Computed values

[HISS] interstitial C atom close to the interface between Al2O3 and 4H-SiC(0001), 4.0 Å into the amorphous Al2O3 from interface 2, the C face, (000-1), of 4H-SiC against Al2O3, bonded to 1 Al + 2 O at charge +2, bonded to 5 Al at charge -4, Fermi level at the VBM of 4H-SiC, against graphite (remark: one site in one model; includes a wider rearrangement of the stack; not converged with the cell's size; not checked against measurements): defect formation energy in charge state -2 = 9.02 eV
[rev-vdW-DF2] RhCl2 adsorbed on Al/Rh-terminated RhAl(110) precovered with 6.9 Al(CH3) per nm², 1.01 nm² cell (remark: this method missed its lab check on clean surfaces; an adsorbed state may be short-lived; only a state on top of the layer, and a chemisorbed one may have been missed): formation energy referenced to solid Rh and gas-phase HCl and H2 = 2.15 eV
[DFT-HSE06] O vacancy near the interface between amorphous Al2O3 and bixbyite In2O3(001), Al2O3 on top, 3.1 Å into the amorphous Al2O3 from interface 2, at a site bonded to 3 Al, Fermi level at the VBM of bixbyite In2O3, against O2 molecules (remark: one site in one model; not converged with the cell's size; a lower structure may be missing; not checked against measurements): defect formation energy in charge state +2 = -1.88 eV
[RPBE//rev-vdW-DF2] SiCl2CH3 adsorbed on Mo/Si-terminated tetragonal MoSi2(110) (remark: the same calculation in rev-vdW-DF2 missed its lab check): formation energy relative to CH4(g), SiH4(g), HCl(g) and H2(g) = -1.51 eV
[DFT-HSE06] vacant As site close to the coherent, pseudomorphic Al0.25Ga0.75As/GaAs(001) interface, 3.5 Å into the GaAs from interface 1, at a site bonded to 4 Ga, Fermi level at the VBM of GaAs, against grey As (remark: one site in one model; not checked against measurements): defect formation energy in charge state +3 = 3.15 eV, defect formation energy in charge state +2 = 3.24 eV, defect formation energy in charge state +1 = 3.01 eV, defect formation energy in charge state 0 = 3.76 eV, defect formation energy in charge state -1 = 4.36 eV
[HSE06 (relaxed in HSE06)] interstitial O in non-crystalline InGaZnO4, at a site where it rests at charge 0 as a peroxide ion, with O bonded to Ga at 1.86 Å, and O bonded to Zn at 2.01 Å, In at 2.15 Å, Fermi level at the conduction band minimum, against ½O2 (remark: a learned potential made the glass; not checked against measurements, and a related check on crystals missed; one site in one model; includes a lasting rearrangement of the glass): formation energy in charge state -2 = -1.52 eV
[HISS] interstitial H near the interface of amorphous Al2O3 on monolayer WSe2, 3.3 Å into the amorphous Al2O3 from interface 2, bonded to 1 O at charge +1, bonded to 2 Al at charge -1, Fermi level at the VBM of monolayer WSe2, against H2 molecules (remark: one site in one model; not checked against measurements): defect formation energy in charge state -1 = 1.64 eV
[r²SCAN+rVV10] an O vacancy near the interface of amorphous Al2O3 on SnO(001), 6.1 Å into the amorphous Al2O3 from interface 2, at a site bonded to 3 Al, Fermi level at the VBM of SnO, against O2 molecules (remark: one site in one model; not checked against measurements): defect formation energy in charge state +1 = 6.55 eV
[HSE06 (relaxed in HSE06)] amorphous indium gallium zinc oxide (In:Ga:Zn = 2:1:2 in atomic ratio) with interstitial oxygen, site hosting a peroxide anion at net defect charge 0, cation–O distances 1.88 Å (Ga) and 2.24 Å (In) for one atom, 2.19 and 2.24 Å (both In) for the other, electron chemical potential at the CBM, ½O2 reference state (remark: a learned potential made the glass; not checked against measurements, and a related check on crystals missed; one site in one model): formation energy in charge state 0 = 0.96 eV
[r²SCAN+rVV10] interstitial O near the interface of amorphous HfO2 on monolayer WS2, 0.1 Å into the monolayer WS2 from interface 1, bonded to 1 S at charge 0, bonded to 1 H + 1 Hf at charge -2, Fermi level at the VBM of monolayer WS2, against O2 molecules (remark: one site in one model; not checked against measurements): defect formation energy in charge state 0 = -0.81 eV, defect formation energy in charge state -1 = 0.77 eV
[rev-vdW-DF2] Al/Ru-terminated RuAl(110) surface with adsorbed Al(CH3CH(CH2)CH3)F (remark: this method missed its lab check): formation energy relative to Al(s), CH4(g), HF(g) and H2(g) = -0.60 eV
[r²SCAN+rVV10//rev-vdW-DF2] HCO adsorbed on Cl-precovered Mo(321) with 7.2 Cl atoms per nm², 1.11 nm² surface supercell (remark: the same calculation in rev-vdW-DF2 missed its lab check on clean surfaces): ΔEf (vs. CH4(g), H2O(g), H2(g)) = 0.86 eV, adsorption energy difference from the bare surface (positive if weaker) = 0.65 eV
[RPBE//rev-vdW-DF2] CCHCHCHCHC adsorbed on Si/Ti-terminated C54-TiSi2(131) (axes a < b < c) (remark: the same calculation in rev-vdW-DF2 missed its lab check): reaction energy of formation from gaseous CH4 and gaseous H2 = 8.35 eV
[RPBE//rev-vdW-DF2] O atom adsorbed on Ru(0001) at a CH2CHCH2 precoverage of 2.9 nm⁻², 1.02 nm² surface supercell (remark: the same calculation in rev-vdW-DF2 missed its lab check on clean surfaces): reaction energy of formation from gaseous H2O and gaseous H2 = -0.27 eV, adsorption energy difference from the bare surface (positive if weaker) = -0.09 eV
[optB88-vdW//rev-vdW-DF2] SiHCl2 adsorbed on Ni/Si-terminated NiSi(111) precovered with 1.9 dmap per nm², 1.54 nm² cell, dmap: 1-dimethylamino-2-propoxide (remark: the same calculation in rev-vdW-DF2 missed its lab check on clean surfaces; the layer has a lower arrangement that the search missed): ΔEf (vs. HCl(g), SiH4(g), H2(g)) = -3.03 eV
[rev-vdW-DF2] CHCHCCCHCHCCH/Rh(100) adsorption system (remark: this method missed its lab check): reaction energy of formation from gaseous CH4 and gaseous H2 = 6.97 eV
[r²SCAN+rVV10//rev-vdW-DF2] CH3CH(CH3)O on Si/Ti-terminated Ti5Si3(0001) (remark: the same calculation in rev-vdW-DF2 missed its lab check; run without spin, with rev-vdW-DF2's change with spin added; the program warned about an electronic state): ΔEf (vs. CH4(g), H2O(g), H2(g)) = -0.61 eV
[DFT-r2SCAN] interstitial C near the SiO2/4H-SiC interfaces on both polar faces (model 3), 0.6 Å into the amorphous SiO2 from interface 2, the C face, (000-1), of 4H-SiC against SiO2, bonded to 1 C + 1 O at charge +2, bonded to 1 C + 1 H + 2 Si at charge -2, Fermi level at the VBM of 4H-SiC, against graphite (remark: one site in one model; includes a wider rearrangement of the stack; not converged with the cell's size; not checked against measurements): defect formation energy in charge state +2 = 2.37 eV
[HISS] O vacancy near an interface of the ZrO2/SiO2/Si(001) stack, 1.0 Å into the amorphous ZrO2 from interface 3, the second interface of SiO2 with ZrO2, at a site bonded to 1 Si + 2 Zr, Fermi level at the VBM of Si, against O2 molecules (remark: one site in one model; not checked against measurements): defect formation energy in charge state 0 = 6.37 eV
[DFT-r2SCAN] Cl_O in amorphous Ga-Zn oxide (Ga:Zn = 1:5), site-averaged, EF at the CBM, relative to ½Cl2 and ½O2 (remark: a learned potential made the glass; not checked against measurements): formation energy in charge state +1 = 1.29 eV
[r²SCAN+rVV10//rev-vdW-DF2] AlH2(N(CH3)3) adsorbed at the Al-terminated (100) face of NiAl (remark: the same calculation in rev-vdW-DF2 missed its lab check): formation energy relative to Al(s), CH4(g), NH3(g) and H2(g) = 0.48 eV
[DFT-HSE06] interstitial O in amorphous In-Zn-O with an In/Zn atomic ratio of 1/5, site adopting a peroxide structure at charge 0, where one O sits 2.16 and 2.21 Å from two In and the other 1.97 and 2.00 Å from two Zn, electron chemical potential at the CBM, energies relative to ½O2 (remark: a learned potential made the glass; not checked against measurements, and a related check on crystals missed; a single hole may be bound too weakly; one site in one model; includes a lasting rearrangement of the glass; a lower form of another sort isn't counted): formation energy in charge state -1 = 0.06 eV
[r²SCAN+rVV10//rev-vdW-DF2] CH3CHOH adsorbed on Ir(111) precovered with 1.9 (EtCp) per nm², 1.61 nm² cell (remark: the same calculation in rev-vdW-DF2 missed its lab check on clean surfaces): ΔEf (vs. CH4(g), H2O(g), H2(g)) = 1.37 eV
[optB88-vdW//rev-vdW-DF2] SiH3SiH2 on nickel-terminated δ-Ni2Si(100) (axes b < a < c) with a pre-existing PF3 coverage of 2.9 per nm², 1.05 nm² surface supercell (remark: the same calculation in rev-vdW-DF2 missed its lab check on clean surfaces; the layer rearranges into a higher form than its reference, and a lower one may exist): reaction energy of formation from gaseous SiH4 and gaseous H2 = -2.28 eV